orthorhombic Ni3Au2Ga8 (Cmmm, #65) was studied in r2SCAN meta-GGA, where its formation energy equals -0.27 eV per atom.
Within r²SCAN+rVV10, C30H32N2O8 (P-1) is found to have a formation energy of -0.24 eV per atom.
Within r2SCAN meta-GGA, tetragonal SrCoNiP2 (I-4m2, #119) is found to have a formation energy of -0.85 eV per atom.
Within r2SCAN meta-GGA, Pt6AuZn5 (Immm) is found to have a formation energy of -0.52 eV per atom.